Computed values

We ran r2SCAN+U on the copper mercury plutonium oxide CuHgPuO₅ in C2/c, #15 and found that its atomic volume is 15 Å³/atom.
When the barium palladium germanide BaPdGe₃ in Cmcm, #63 is calculated with r²SCAN, the atomic volume is 22 Å³/atom.
When intermetallic Pd₇Cu₂ in P3̄1m, #162 is calculated with r²SCAN, the atomic volume is 14 Å³/atom.
We ran r²SCAN on intermetallic CrPd₆Bi in P4/mmm, #123 and found that its atomic volume is 16 Å³/atom.